| Formula | Space group | Functional | Formation energy [eV/atom] |
|---|---|---|---|
| tetragonal LaMg$_2$Si$_2$ | P4/mmm | SCAN+rVV10 | -0.52 |